At the B3LYP-D4/C-PCM with 12 explicit outer waters level, [VO(C3H3O4)(C3H4O4)(OH)]+ (solvent: water) (octahedral, singlet, ligand bound by 4 carboxyl O, protonated at carboxyl O ×3; ligand, in any protonation state: malonate) (remark: a species often fell apart among outer waters) shows an average distance from vanadium to the coordinated carboxyl oxygen of 2.058 Å, an average V=O bond length of 1.575 Å, a V–O(H) bond length (avg.) of 1.727 Å, a number of hydrogen bonds accepted from the solute by outer-shell water molecules of 4 and a number of hydrogen bonds donated to the solute by outer-shell water molecules of 4.